A Ti atom occupying a Cd lattice site (Ti_Cd) in Mg2CdZnSe4 (space group I-42m) was studied in the study of a defect in HSE06 (with r2SCAN+rVV10's lattice and size correction), where its HSE06 donor ionization energy equals 1.02 eV and its HSE06 depth of the defect's deepest level from the nearer band edge equals 1.02 eV.